First-principles data

Calculations on neutral H(i) in Be12W [I4/mmm] (52-atom cell) with HSE06 yield a DOS near E_F (about ±0.4 eV) of 0.132 states/eV per atom.
Calculations on La(Ca) in CaPtSiGe2 [I4mm] (10% La) with r2SCAN yield a DOS near E_F (about ±0.4 eV) of 0.312 states/eV per atom.
Calculations on Cu3Au-type NbIr3 with PBEsol+SOC yield a DOS near E_F (about ±0.4 eV) of 0.454 states/eV per atom.
Calculations on Ag(Mo) (site 2 of 3) in Nb2W2Mo3C7 [P3m1] (11.1% Ag) with HSE06 yield a DOS near E_F (about ±0.4 eV) of 0.263 states/eV per atom.
Calculations on a neutral Si vacancy in Sc4SiAsS2 [P2/m] (32-atom cell) with HISS yield a DOS near E_F (about ±0.4 eV) of 0.258 states/eV per atom.
Calculations on neutral Va(S) (site 3 of 3) in Y8P3S4 [C2/m] (30-atom cell) with vdW-DF-cx yield a DOS near E_F (about ±0.4 eV) of 0.424 states/eV per atom.
With WC, we obtain for neutral La(i) in LaPdBi2 [C2/m] (32-atom cell) a DOS near E_F (about ±0.4 eV) of 0.493 states/eV per atom.
Calculations on HfTiNi8 [P4/m] with vdW-DF3-opt2 yield a DOS near E_F (about ±0.4 eV) of 1.175 states/eV per atom.
With MVS, we obtain for cubic perovskite SrFeO3 [Pm-3m] (remark: doubtful) a DOS near E_F (about ±0.4 eV) of 0.148 states/eV per atom and a spin polarization around the Fermi energy of 28.39 %.
Calculations on MoIrRh3Ni3 [P-4m2] with r2SCAN yield a DOS near E_F (about ±0.4 eV) of 1.370 states/eV per atom.
Calculations on Pb substituting for Ga (12-fold site) in Sc3PdGa5 [P-62m] (20% Pb) with mTASK yield a DOS near E_F (about ±0.4 eV) of 0.358 states/eV per atom.
With LDA, we obtain for Al substituting for Sn in MoReSn2S8 [P-6m2] (25% Al) a DOS near E_F (about ±0.4 eV) of 0.333 states/eV per atom.
With r2SCAN, we obtain for neutral Ru(i) in Y3Ru3Zn8 [C2/m] (28-atom cell) a DOS near E_F (about ±0.4 eV) of 0.558 states/eV per atom.
Calculations on neutral Va(O) (next to 2 Zr) in Ba3Zr2TaO9 [P-3m1] (30-atom cell) with LDA yield a DOS near E_F (about ±0.4 eV) of 0.257 states/eV per atom.
With r2SCAN, we obtain for Pb(Sn) in In6Sn [R-3] (1 in 5) (remark: doubtful) a DOS near E_F (about ±0.4 eV) of 0.501 states/eV per atom.
With HISS, we obtain for neutral B(i) in Ba2Pd3AuSn4 [P-4m2] (30-atom cell) a DOS near E_F (about ±0.4 eV) of 0.389 states/eV per atom.
Calculations on neutral Hf(Zr) (site 2 of 4) in HfZr4Se7Te3 [P3m1] (45-atom cell) with r2SCAN+D3(BJ)+SOC yield a DOS near E_F (about ±0.4 eV) of 0.208 states/eV per atom.
Calculations on HfRh6Ga [P4/mmm] with rev-vdW-DF2 yield a DOS near E_F (about ±0.4 eV) of 0.896 states/eV per atom.
Calculations on Sb(Te) (next to 3 Ta) in TaW3Se6Te2 [P3m1] (1 in 6) with TASK yield a DOS near E_F (about ±0.4 eV) of 0.201 states/eV per atom.
With r2SCAN, we obtain for neutral Fe(Ni) (next to 8 Fe and 4 Ni) in Fe5Ni3 [Cmmm] (32-atom cell) (remark: doubtful: it relaxed to a cell whose proportions differ from the given one's by over 8%) a DOS near E_F (about ±0.4 eV) of 0.707 states/eV per atom, a spin polarization around the Fermi energy of -61.49 %, a net magnetic moment of the simulation cell (spin only) of 66.63 Bohr magnetons and a largest atomic spin magnetic moment of 2.963 Bohr magnetons.
Calculations on a neutral Co vacancy in MnIr2Co [P4/mmm] (32-atom cell) with PBEsol (remark: doubtful) yield a DOS near E_F (about ±0.4 eV) of 1.086 states/eV per atom, a spin polarization around the Fermi energy of 36.76 %, a net magnetic moment of the simulation cell (spin only) of 15.86 Bohr magnetons and a largest atomic spin magnetic moment of 2.512 Bohr magnetons.
Calculations on S substituting for O in Sc3GaO [Pm-3m] (1 in 7) with vdW-DF2 yield a DOS near E_F (about ±0.4 eV) of 0.689 states/eV per atom.
Calculations on neutral Zr(Sb) in Zr4AlC2Sb [P-6m2] (32-atom cell) with BEEF-vdW yield a DOS near E_F (about ±0.4 eV) of 0.514 states/eV per atom.
Calculations on W(Nb) in L12 NbRu3 [Pm-3m] (1 in 8) with LDA yield a DOS near E_F (about ±0.4 eV) of 1.080 states/eV per atom.
Calculations on CaPdAs2 [P2_1/m] with rMGGAC yield a DOS near E_F (about ±0.4 eV) of 0.335 states/eV per atom.
Calculations on La5AuSn2 [Pbam] with HSEsol yield a DOS near E_F (about ±0.4 eV) of 0.667 states/eV per atom.
Calculations on neutral Va(Al) (next to 10 Al) in YRuAl11 [P-1] (26-atom cell) with mBEEF yield a DOS near E_F (about ±0.4 eV) of 0.345 states/eV per atom.
Calculations on TiAl3 [I4/mmm] with MS-B86bl yield a DOS near E_F (about ±0.4 eV) of 0.371 states/eV per atom.
With LDA, we obtain for neutral Al(Ti) (next to 6 Al, 4 Pd and 4 Ti) in Ti3Pd2Al2 [R-3m] (28-atom cell) a DOS near E_F (about ±0.4 eV) of 1.030 states/eV per atom, a spin polarization around the Fermi energy of 2.32 %, a net magnetic moment of the simulation cell (spin only) of 4.331 Bohr magnetons and a largest atomic spin magnetic moment of 0.723 Bohr magnetons.
Calculations on a neutral Pd-on-Ta antisite in Ta3Pd [Pm-3n] (32-atom cell) with PBEsol yield a DOS near E_F (about ±0.4 eV) of 0.903 states/eV per atom.
With HISS, we obtain for Pd6Ga8Al [R-3] a DOS near E_F (about ±0.4 eV) of 0.204 states/eV per atom.
With HSE12s, we obtain for neutral Va(Ta) (site 2 of 2) in TiAlTa2C4 [P2/m] (32-atom cell) a DOS near E_F (about ±0.4 eV) of 0.167 states/eV per atom.